Simulation summary

DFT-r2SCAN predicts that hexagonal Ti3Ni3GeSi2 [P-62m] has a density of states within about 0.2 eV of the Fermi level of 0.557 states/eV per atom.